Computed values

[r2SCAN meta-GGA] GeNb₂GaSb₂ (space group P-4m2): heat of formation = -0.38 eV/atom
[DFT-LDA] Hf2Ta3Rh (space group R-3m) (remark: doubtful: it includes the strain energy of another functional's geometry): heat of formation = -0.26 eV/atom
[TM] Zr2Ta2Rh (space group I4/mmm) (remark: doubtful: it includes the strain energy of another functional's geometry): heat of formation = -0.30 eV/atom
[DFT (PBEsol)] MgSiPBi (space group I212121): heat of formation = -0.07 eV/atom
[PET-MAD-S 1.6 (machine-learned potential)] Sr5Se2S2Te (space group Cm): heat of formation = -2.35 eV/atom
[HSE06 hybrid DFT] HfZr₂AlC₄ (space group Pmmm) (remark: doubtful: it includes the strain energy of another functional's geometry): heat of formation = -0.49 eV/atom
[optB88-vdW] InAl₄PSb₄ (space group R3m) (remark: doubtful: it includes the strain energy of another functional's geometry): heat of formation = -0.24 eV/atom
[HSE06 hybrid DFT] La₃Y₃Zn₃AlTl₂ (space group Imm2): heat of formation = -0.44 eV/atom